First-principles data

r2SCAN gives an O atom (bonded to 1 In, 1 Ga and 1 Zn; 2.84 Å from the defect) at interstitial H (charge -1; as H on metal; nearest metals Zn at 1.6 Å, Zn at 1.7 Å, In at 3.2 Å, In at 3.4 Å and Zn at 3.4 Å) in low-density amorphous InGaZnO₄ (5.53 g/cm³) (remark: such values missed their lab check; a learned potential made the glass; usually not the lowest form at this charge) a ¹⁷O C_Q of 5.01 MHz and a quadrupolar asymmetry of 0.86.